First-principles data

transition-state theory on HSE06-D3(BJ)//r²SCAN+rVV10 predicts that the reaction O-H* + SiMe2(tBu)(NMe2) → O-SiMe2(tBu)* + HNMe2 (SiMe2(tBu)(NMe2) = (tert-butyl)(dimethylamino)dimethylsilane) on amorphous SiO2 with 4.1 OH per nm² (1.45 nm² cell, gas at 10 Pa) (remark: not checked against measurements; one patch of a glass that a learned potential made; the slab has a lower form) has a log10 of the rate constant of desorption of the gaseous product in s⁻¹ (250 °C) of 13.0.